At the r2SCAN+rVV10 level, a loss peak (mostly the O-H stretch of weakly hydrogen-bonded OH bonded to Si; the higher in wavenumber of 2 such) in the infrared difference spectrum (after less before, reacting groups only, field normal to the surface, 20 cm-1 line width) of the step O-H* + GaMe3 → O-GaMe2* + CH4 on α-cristobalite SiO2(101) with a single-silanol density of 4.9 nm⁻² (in-plane cell area of 1.6 nm²) (remark: not checked against measurements; the product may have lower forms) shows an IR intensity loss per cell (equivalent single line of the same peak height) of 8.9 km/mol.
According to r2SCAN+rVV10, a loss peak (mostly the scissor of NH2 bonded to Si) in the infrared difference spectrum (after less before, reacting groups only, field normal to the surface, 20 cm-1 line width) of the step N-H* + HfI4 → N-HfI3* + HI on β-Si3N4(0001) with 6.0 NH2/nm² and 6.0 NH/nm² (in-plane cell area of 1.5 nm²) (remark: not checked against measurements; the product may have lower forms) has an IR intensity loss per cell (equivalent single line of the same peak height) of 200 km/mol.
At the r2SCAN+rVV10 level, a loss peak (mostly the N-H stretch of weakly hydrogen-bonded NH bonded to three Al) in the infrared difference spectrum (after less before, reacting groups only, field normal to the surface, 20 cm-1 line width) of the step N-H* + SiMe3(NMe2) → N-SiMe3* + HNMe2 on AlN(10-10) with NH2 and H coadsorbed one per site on all first-layer Al and N atoms respectively (in-plane cell area of 0.9 nm²) (remark: not checked against measurements; the product may have lower forms) shows an IR intensity loss per cell (equivalent single line of the same peak height) of 32 km/mol.
At the r2SCAN+rVV10 level, a loss peak (mostly the O-H stretch of hydrogen-bonded OH bonded to Si) in the infrared difference spectrum (after less before, reacting groups only, field normal to the surface, 20 cm-1 line width) of the step O-H* + Hf(NMe2)4 → O-Hf(NMe2)3* + HNMe2 on 4H-SiC(0001) surface with each topmost Si atom terminated by one OH group (in-plane cell area of 1.0 nm²) (remark: not checked against measurements; an idealized termination; the product may have lower forms) shows an IR intensity loss per cell (equivalent single line of the same peak height) of 60 km/mol.